First-principles data

| crystal | system | method | remark | infrared intensity (per cell, field normal to the surface) [km/mol] |
|---|---|---|---|---|
| bare silicon (001) surface with a 2×1 reconstruction | band of the wag of PH2 bonded to Si (one mode per cell) at the reacting site after the step PH3(g) → PH2* + H* (at the two atoms of one dimer (bare Si and bare C)), lateral cell size 2.4 nm² | r2SCAN+rVV10 | not checked against measurements; this method's intensities are noisy on Si and Ge, and weak ones by twofold or more; the product may have lower forms | 0.0 |